a-InGaZnO (In:Ga:Zn = 4:2:3), Zn atom (neighbours O at 1.88, 1.96, 1.97 and 2.02 Å; nearest metal Zn at 2.98 Å; 2.59 Å from the defect) at interstitial H (charge +1; as a hydroxyl; nearest metals Zn at 2.4 Å, In at 2.5 Å, Zn at 2.6 Å, In at 2.7 Å and Ga at 3.0 Å) by LAK on r²SCAN geometries (remark: such values missed their lab check; a learned potential made the glass) -> electric quadrupole interaction constant C_Q(⁶⁷Zn) -17.0 MHz, electric field gradient asymmetry parameter 0.46
beta-brass (CuZn) (Pm-3m), r2SCAN structure by LAK -> v$_F$ (Fermi-surface average) 14.1 ×10⁵ m/s
Li2IrGa (F-43m), r2SCAN structure by hybrid DFT (HSE06) -> ρ₀λ product (constant mean free path approximation) 10.0 ×10⁻¹⁶ Ω m²
amorphous ternary oxide containing indium and gallium in a mole ratio of 1 to 5, Ga atom (neighbours O at 1.90, 1.91, 1.99, 2.00 and 2.07 Å; nearest metal Ga at 3.05 Å; 4.89 Å from the defect) at an O vacancy (charge +1; the missing O was bonded to 3 Ga; nearest metals Ga at 1.2 Å, Ga at 1.8 Å, Ga at 3.3 Å, Ga at 3.6 Å and Ga at 3.6 Å) by LAK on r²SCAN geometries (remark: not checked against measurements; a learned potential made the glass; the isotropic part lacks core polarization; this form is never the stable one in HSE06) -> ⁶⁹Ga isotropic hyperfine coupling constant 88.0 MHz, principal hyperfine parameter A$_{ii}$(⁶⁹Ga), smallest by absolute value 86.0 MHz, principal ⁶⁹Ga HFCC (middle in magnitude) 86.0 MHz, largest-magnitude principal component of the gallium-69 hyperfine interaction 93.0 MHz
amorphous InGaZnO4, In atom (neighbours O at 2.05, 2.09, 2.36 and 2.43 Å; H at 1.69 Å; nearest metal Ga at 3.12 Å; 1.69 Å from the defect) at an O vacancy holding two H (charge 0; as two H on metals; the missing O was bonded to 2 In and 1 Ga; nearest metals In at 2.0 Å, Ga at 2.0 Å, In at 2.9 Å, Ga at 3.6 Å and Ga at 3.9 Å) by LAK ΔSCF on r²SCAN geometries (remark: not checked against measurements; a learned potential made the glass; includes a lasting rearrangement of the glass) -> XPS chemical shift ΔE$_b$ of the In 3d level relative to its mean in the defect-free film -0.21 eV
a free-standing (11-20) film of 6 cation layers cut from α (corundum, R-3c) Al2O3, indexed on a 4.8 × 4.8 × 13.0 Å cell, with 1 × (O replaced by 2 F) on each face per 36 Å² cell by r²SCAN+rVV10 (remark: not checked against measurements) -> surface stress component parallel to the 5.12 Å lattice vector (positive = tensile) -0.57 N/m, surface stress f$_⊥$ (perpendicular to the 5.12 Å cell edge, positive for tension) 2.41 N/m, unsigned shear surface stress along the cell's 5.12 Å side 0.84 N/m
isolated Li⁰–Y⁰ atom pair, zero of energy at infinitely separated atoms, lowest electronic state obtained by scalar-relativistic r²SCAN (remark: not checked against measurements) -> interaction potential at an internuclear distance of 1.4 Å 6.735 eV, interaction potential at an internuclear distance of 1.5 Å 4.636 eV, interaction potential at an internuclear distance of 1.6 Å 3.225 eV, interaction potential at an internuclear distance of 1.8 Å 1.529 eV, interaction potential at an internuclear distance of 2 Å 0.564 eV, interaction potential at an internuclear distance of 2.2 Å -0.019 eV
single aluminum solute atom on a substitutional site 2.1 Å below the (0001) surface of ruthenium by BEEF-vdW on rescaled rev-vdW-DF2 geometries (remark: the same calculation in rev-vdW-DF2 missed its lab check on pure metals) -> E$_f$(Al_Ru) with respect to solid Al and Ru -0.92 eV, E$_{segr}$ from a like site at 4.2 Å depth to this site (negative if exothermic) -0.25 eV
the gas-phase dissociation TaCl3Br⁻ → TaCl2Br + Cl⁻ by ωB97M-V//ωB97X-D3(BJ) (remark: not checked against measurements; a ground state's spin is unsure) -> ΔE of dissociation at 0 K 2.87 eV
gaseous FeI2(CO)2, name: dicarbonyldiiodoiron by ωB97M-V without VV10//ωB97X-D3(BJ) (remark: not checked against measurements; a ground state's spin is unsure) -> mean static electronic polarizability volume α′ 19.9 Å^3
SiF$_3$-N(SiH$_3$)$_2$ + H2O reaction in aqueous solution (H$_2$PO$_4$⁻-assisted Si–N cleavage, silicon nitride cluster model), plus 3 explicit H2O, etchant conc. 1 M, proceeding associatively on a path other than the lowest found by PBE0-D3(BJ)/SMD//B3LYP-D4 (remark: this method missed its lab check; ωB97M-V's Si-N barriers are far below those from measured etch rates) -> activation free energy at 25 °C (largest rise from the reactants or any earlier minimum) 60.1 kJ mol⁻¹
dissociation of adsorbed CH$_3$CH$_2$OH into adsorbed CH$_3$CH$_2$O and H on F-precovered Ir(111) (11.6 F atoms per nm²), slab cell with a surface area of 1.03 nm² by harmonic transition-state theory on rev-vdW-DF2 (remark: this method missed its lab check on clean surfaces' barriers; any barrier to entering the layer is left out) -> log10 of the reactive sticking probability at 300 °C, assuming no blocking by the layer 0.0
amorphous SiO2 with 4.1 Si-CH3 per nm², MoOCl4 adsorbed, 1.45 nm² cell by transition-state theory on r²SCAN+rVV10 (remark: not checked against measurements; one patch of a glass that a learned potential made; the slab may have a lower form) -> activation energy of non-dissociative desorption at 250 °C (Arrhenius) 0.48 eV, log₁₀ of the Arrhenius prefactor for desorption of the intact molecule, in s⁻¹, at 250 °C 16.8, log10 of the rate coefficient for molecular desorption in s⁻¹ at 150 °C 11.1, log10 of the rate coefficient for molecular desorption in s⁻¹ at 250 °C 12.3, log10 of the rate coefficient for molecular desorption in s⁻¹ at 350 °C 13.0
AlN, Ni$_{\mathrm{Al}}$ by DFT (r2SCAN) -> unpaired electron count at charge +2 1, unpaired electron count at charge +1 2, unpaired electron count at charge 0 3, unpaired electron count at charge -1 2, unpaired electron count at charge -2 1, Ni site-projected magnetic moment inside the PAW augmentation sphere, defect charge +2 0.70 Bohr magnetons
hydroxylated bixbyite Y$_2$O$_3$(111) surface with 3.1 bridging OH groups per nm², Cl atom (in ClMoO2; bonded to Mo) of the adsorbed product of the step O-H* + MoO2Cl2 → O-MoO2Cl* + HCl, surface concentration Γ = 0.52 nm⁻² by PBEsol ΔSCF on r²SCAN+rVV10 geometries (remark: not checked against measurements; the product may have lower forms; less sure, as electrons probably drifted into a level that the hole pulls down) -> Cl 2p3/2 binding energy shift relative to Cl bonded to Mo in gas-phase MoO$_2$Cl$_2$ -2.04 eV
amorphous ternary oxide containing indium and gallium in a mole ratio of 3 to 1, In atom (neighbours O at 2.10, 2.13, 2.14, 2.27, 2.28 and 2.29 Å; nearest metal In at 3.12 Å; 4.3 Å from the defect) at an O vacancy (charge +1; the missing O was bonded to 1 In and 2 Ga; nearest metals Ga at 1.7 Å, Ga at 2.2 Å, In at 2.2 Å, In at 3.2 Å and Ga at 3.2 Å) by HSE06 on r²SCAN geometries (remark: a learned potential made the glass; this form is never the stable one in HSE06) -> s-like net spin within the atom's PAW radius 0.004 electrons, n$_p$↑ − n$_p$↓ within the atomic PAW sphere 0.003 electrons, n$_d$↑ − n$_d$↓ in the atom's PAW sphere 0.001 electrons
Ruddlesden-Popper Ba3Ti2O7, (001) film at +2% biaxial strain, space group Fmm2 by DFT (LDA) (remark: not checked against measurements) -> strain energy with respect to the stress-free structure 78.0 meV per formula unit, avg. in-plane stress (tensile +, compressive −) 3.5 GPa
hydroxylated β-Ga$_2$O$_3$(010) (5.8 terminal OH/nm², 5.8 bridging OH/nm²), N atom (in C6H18HfN3; bonded to 2 C and Hf, and to Ga of the surface) of the adsorbed product of the step O-H* + Hf(NMe2)4 → O-Hf(NMe2)3* + HNMe2, surface concentration Γ = 0.73 nm⁻² by r²SCAN on r²SCAN+rVV10 geometries (remark: the product may have lower forms) -> Bader atomic charge q(N) in the electronic ground state -1.27 e, Bader charge on N in the core-hole state, including the charge of the hole -1.21 e, adsorbate Bader electron gain in the core-hole state (overstates charge transfer) 0.27
MoP (#187), Ru$_{\mathrm{Mo}}$, rich limits from the elemental reference phases or the onset of spontaneous vacancy formation, neglecting secondary compound phases by DFT (r2SCAN) (remark: not checked against measurements) -> defect formation energy of dissolved Ru, Mo-rich chemical potentials, bulk Ru reference 0.84 eV, defect formation energy of dissolved Ru, P-rich chemical potentials, bulk Ru reference -0.57 eV
monoclinic (P21/c) HfO$_2$ where Al and Y occupy 6.25% and 6.25% of the cation sites and compensating vacancies occupy 3.12% of the O sites, 0 GPa, Hf$_{28}$Al$_2$Y$_2$O$_{62}$ quasirandom supercell, single configuration by r²SCAN+rVV10 (remark: not checked against measurements) -> shortest pseudocubic lattice parameter 5.124 Å, second-longest pseudocubic lattice parameter 5.164 Å, longest pseudocubic axis 5.267 Å
polar orthorhombic Hf$_{0.5}$Zr$_{0.5}$O$_2$ (space group Pca2_1) with 6.25% of the cations replaced by Ge and 6.25% by Ti, zero stress, single Hf$_{14}$Zr$_{14}$Ge$_2$Ti$_2$O$_{64}$ SQS, single domain, axis 1 ∥ long axis, axis 3 ∥ P (fluorite reference) by r²SCAN+rVV10 (remark: not checked against measurements; functionals disagree widely) -> piezoelectric stress coefficient e$_{33}$ -2.22 C/m²
step c-[CH$_2$CH$_2$CHCHCH](ad) → CpH(ad) + H(ad) on the (111) facet of Pt by rev-vdW-DF2 (remark: this method missed its lab check) -> E$_a$ from the adsorbed reactant 0.69 eV
TaN (#187), WC prototype, tensile loading in the [0001] direction at fixed hydrostatic pressure P = 4 GPa, other stresses relaxed, stress and strain referenced to equilibrium at P by DFT (r2SCAN) (remark: past the first instability in r2SCAN) -> Ta-N bond length (most elongated bond of this type) under a tensile strain of 32.5% 2.522 Å, Ta-N bond length (most elongated bond of this type) under a tensile strain of 35% 2.548 Å, Ta-N bond length (most elongated bond of this type) under a tensile strain of 37.5% 2.573 Å
zircon-type HfSiO$_4$, Y$_{\mathrm{Hf}}$–H$_{\mathrm{i}}$ center, charge 0, C1 symmetry, local vibrational mode: the 3rd highest of 4, in a phonon gap by DFT (r2SCAN) (remark: its lab check passed, but had no case like this) -> Δω$_{harm}$ (¹⁶O → ¹⁸O at an O site 0.99 Å from the defect H) -17.5 1/cm